Computed values

When tricarbonyl(cycloheptatriene)molybdenum adsorbed on a full inhibitor layer of trimethoxy(propyl)silane (bound by Si(nPr)(OMe)3 + H* → SiC5H13O2* + CH4O; 2.8 per nm²), less one molecule per cell, on amorphous SiO$_2$ with 4.1×10¹⁴ OH/cm² (1.45 nm² surface unit cell) is calculated with transition-state theory on ωB97M-V//r²SCAN+rVV10 (remark: not checked against measurements; one patch of a glass that a learned potential made; the slab has a lower form; with estimated vibrations), the Arrhenius activation energy for molecular desorption (250 °C) is 0.92 eV, the log10[k$_{des}$,mol (s⁻¹)] at 150 °C is 7.0, the log10[k$_{des}$,mol (s⁻¹)] at 250 °C is 9.1 and the log10[k$_{des}$,mol (s⁻¹)] at 350 °C is 10.5.
We ran transition-state theory on r²SCAN+rVV10 on chlorotrimethylsilane adsorbed on amorphous Si3N4 with 4.3 NH2 and 4.3 NH per nm² (1.16 nm² cell) (remark: not checked against measurements; one patch of a glass that a learned potential made; the slab has a lower form) and found that its Arrhenius activation energy for molecular desorption (250 °C) is 0.44 eV, its log10 of the desorption prefactor of the molecularly adsorbed species in s⁻¹ at 250 °C is 16.1, its log10[k$_{des}$,mol (s⁻¹)] at 150 °C is 10.8, its log10[k$_{des}$,mol (s⁻¹)] at 250 °C is 11.8, its log10[k$_{des}$,mol (s⁻¹)] at 350 °C is 12.5 and its log10[k$_{des}$,mol (s⁻¹)] at 450 °C is 12.9.
When tetrakis(dimethylamido)hafnium adsorbed on a full inhibitor layer of 3-hexyne (bound by hexyne → C6H9* + ½ H2; 3.2 per nm²) on bare Ru(0001) (1.57 nm² cell) is calculated with transition-state theory on rev-vdW-DF2//r²SCAN+rVV10 (remark: not checked against measurements; with estimated vibrations), the Arrhenius activation energy for molecular desorption (250 °C) is 0.63 eV, the log10[k$_{des}$,mol (s⁻¹)] at 150 °C is 11.5 and the log10[k$_{des}$,mol (s⁻¹)] at 250 °C is 13.0.
We ran transition-state theory on rev-vdW-DF2//r²SCAN+rVV10 on MoCl5 adsorbed on a full inhibitor layer of benzenethiol (bound by PhSH → C6H5* + S* + ½ H2; 2.0 per nm²) on bare W(110) (1.48 nm² cell) (remark: not checked against measurements; the inhibitors move aside, over an unknown barrier; with estimated vibrations) and found that its Arrhenius activation energy for molecular desorption (400 °C) is 1.75 eV, its log10[k$_{des}$,mol (s⁻¹)] at 250 °C is 1.8, its log10[k$_{des}$,mol (s⁻¹)] at 400 °C is 5.6 and its log10[k$_{des}$,mol (s⁻¹)] at 550 °C is 7.9.
When 1-hexene adsorbed on amorphous Al$_2$O$_3$ with 7.2×10¹⁴ OH/cm² (1.11 nm² surface unit cell) is calculated with transition-state theory on optB88-vdW//r²SCAN+rVV10 (remark: not checked against measurements; one patch of a glass that a learned potential made; the slab has a lower form), the Arrhenius activation energy for molecular desorption (250 °C) is 0.80 eV, the log10[k$_{des}$,mol (s⁻¹)] at 150 °C is 7.3, the log10[k$_{des}$,mol (s⁻¹)] at 250 °C is 9.2, the log10[k$_{des}$,mol (s⁻¹)] at 350 °C is 10.4 and the log10[k$_{des}$,mol (s⁻¹)] at 450 °C is 11.2.